1. TaNbBi2 [Pmm2]: HSE06 (remark: without LO-TO splitting) highest optical phonon frequency at Γ 217 cm^-1
2. Ti3In [No. 139]: PBEsol formation energy per atom -0.17 eV/atom
3. CrGa [Cmcm]: PBEsol density 7.871 g/cm3, average nearest-neighbor distance 2.436 Å, lattice parameter a 2.575 Å, cell length b 9.730 Å, cell length c 4.099 Å, average distance from the Ga site to its 2 nearest neighbors 2.475 Å
4. LiZnP [P4/nmm]: mBJ effective mass of electrons 0.58 m₀